orthorhombic CrB; HSE12s; calculated bandgap 0.0 eV; vs measured: band gap = 0 eV (orthorhombic, Bf type, metallic, no gap)